formula	method	remark	result
gas-phase dissociative electron attachment e⁻ + ZnEt(NH2) → ZnEt + NH2⁻	r²SCAN-D4//ωB97X-D3(BJ)	not checked against measurements	thermodynamic threshold energy at 0 K 2.85 eV
gas-phase reaction MoO$_{2}$Br$_{2}$ + H$_{2}$O$_{2}$ → MoO$_{2}$(OOH)Br + HBr	CCSD(T)//ωB97X-D3(BJ)	the same calculation in ωB97M-V missed its lab check on activation energies; its basis overbinds saddles with such heavy atoms, so the barrier is probably too low	activation enthalpy at 298 K relative to the separated reactants on the singlet surface 38.0 kJ/mol